Crystal & Symmetry & System & Functional & Work function Φ [eV] \\
\hline
Ta-W compound Ta$_5$W$_4$ & No. 139 & (211) surface plane & r2SCAN+rVV10 & 4.41 \\
SrRu2B2 & Fddd & (100) surface & r2SCAN meta-GGA & 3.20 \\